Crystal  Case  Method  Remark  Average initial-state O 1s BE shift vs. the same atoms in the defect-free cell [eV]
In-Ga-Zn oxide (amorphous, 1:1:2 metal atomic ratio)  11 O atoms (those within 4 Å of the defect) at an O vacancy (charge +2; the missing O was bonded to 1 In, 1 Ga and 2 Zn; nearest metals Zn at 2.4 Å, In at 2.5 Å, Zn at 2.7 Å, Zn at 2.9 Å and Ga at 3.0 Å)  DFT-r2SCAN  not checked against measurements; a learned potential made the glass; includes a lasting rearrangement of the glass; without the cell's charged background, about 0.2 eV higher per unit of positive charge  0.31